1. ordered Hf0.25Ti0.75Si (Pmmm), -1% uniaxial strain along [100]: DFT (PBEsol) volume 14.8 Å^3/atom
2. Co7Mn (P-6m2): PBEsol+SOC (remark: doubtful) density of states within about 0.2 eV of the Fermi energy 0.950 states/eV per atom, maximum local spin moment 2.388 μ_B, largest orbital moment magnitude on any atom 0.065 μ_B
3. In3Al3N2As4 (P3m1): r2SCAN meta-GGA ρ 4.970 g/cc, nearest-neighbor distance averaged over all atoms 2.297 Å, unit-cell edge length a 3.865 Å, c 19.45 Å, mean N-site bond distance (CN = 4) 2.211 Å
4. MgZnPb (P63/mmc): DFT (PBEsol) (remark: without LO-TO splitting) maximum zone-center phonon frequency (no LO-TO splitting) 249 1/cm
5. As3AuO6 (C2/m), at 2 GPa: HSE06 hybrid DFT theoretical band gap 1.21 eV
6. Ag3K3SbAs (R3m), at 6 GPa: DFT (PBEsol) median energy of optical excitations 2.421 eV
7. Pb5SnO8 (P-1): r²SCAN+rVV10 median energy of optical excitations 5.617 eV
8. Ta2Ca2O7 (Fd-3m): DFT (PBEsol) ΔHf -3.13 eV per atom
9. Ag4Ge2S4TeSe (Cm), +1% biaxial strain in the (001) plane: r2SCAN meta-GGA electron effective mass 0.14 m0
10. ordered Zn0.4Cd0.6Se0.6Te0.4 (R3m): DFT (PBEsol) volume 28.1 Å^3/atom
11. Sn3AlZr2Gd3 (P63/mcm): PBE+U volume 25.1 Å^3/atom
12. Li3BiO4 (I4/mmm): SevenNet-0 (machine-learned potential) elastic stiffness coefficient c44 59.53 GPa, νH 0.185, polycrystalline longitudinal elastic wave velocity vl 5.287 km s⁻¹, vt (polycrystal) 3.286 km s⁻¹, Debye temperature from elastic constants 492.6 K
13. InVNbC (P-3m1): RPA@r²SCAN ΔHf -0.45 eV per atom
14. Zn2MgCa3N2Sb2 (Pm): r2SCAN meta-GGA ρ 4.372 g/cc, nearest-neighbor distance averaged over all atoms 2.230 Å, unit-cell edge length a 6.872 Å, cell parameter along the b axis 3.940 Å, c 8.047 Å, cell angle beta (conventional cell) 107.6 °
15. Ga2InBP4 (R3m), on the lattice of InGa2BAs4: HSE06 hybrid DFT theoretical band gap 0.69 eV
16. Li2BeSiTe4 (P1): PBEsol+D3 hole effective mass (harmonic mean over directions) 0.608 m0
17. SnAuP (C2), on the lattice of AuSnAs: r2SCAN meta-GGA nearest-neighbor distance averaged over all atoms 2.466 Å, mean P-site bond distance (CN = 4) 2.476 Å
18. MnFe3Ni12 (P4/mmm), +1% uniaxial strain along [110], other dimensions held: r2SCAN meta-GGA magnetic moment 1.35 Bohr magnetons per atom
19. PF3 (Ama2): GW (G0W0 from r²SCAN) (remark: doubtful: the result may owe much to the strain of another method's geometry) optical reflectance for 589 nm light 2.219 %, refractive index at 589 nm 1.350, refractive index at 193 nm 1.410, k (193 nm) 0.000
20. Y5NiSe4 (I4/m), +0.8% biaxial strain in the (001) plane: r²SCAN+rVV10 density of states within about 0.2 eV of the Fermi energy 0.679 states/eV per atom, total energy per atom referenced to zero strain 1.730 meV/atom, mean in-plane stress σ∥ (positive = tensile) 1.376 GPa
21. PbCd4Te5 (R-3m), at 4.5 GPa: HSE06 hybrid DFT (remark: doubtful) density of states within about 0.2 eV of the Fermi energy 0.142 states/eV per atom
22. In2ScKBr6 (R3), R3 order with 60% unlike pairs: HSE06 hybrid DFT (remark: doubtful: a label or description may not fit the structure that was computed) theoretical band gap 3.37 eV
23. alpha-PbO2-type GeO2 (Pbcn): G0W0+BSE n_BSE(589 nm) 2.005 [measured: GeO2 (quartz, P3121): refractive index = 1.735]
24. Ta2O5 (P-1): HSE06+D3 (remark: doubtful) hole effective mass (harmonic mean over directions) 1.066 m0